At the HSE06+D3 level, ScClF2 (C2/m) shows an atomic volume of 17 Å3/atom.